Calculated properties

DFT-r2SCAN run on tetragonal barium metatitanate (BaTiO3) [P4mm], tetragonal perovskite structure, in shear on (010) along [100], other stresses relaxed (remark: in r2SCAN the structure is unstable, or nearly so, even before it's strained) finished: separation of the barium–oxygen neighbours most extended by the load when sheared to 17.5% strain = 3.083 Å, separation of the barium–oxygen neighbours most extended by the load when sheared to 21% strain = 3.143 Å, separation of the barium–oxygen neighbours most extended by the load when sheared to 22.8% strain = 3.167 Å